Crystal & Symmetry & Theory & Smallest separation between any sodium atom and another atom [Å] \\
\hline
NaSH & P21/m & PBE+D3(BJ) & 2.585 \\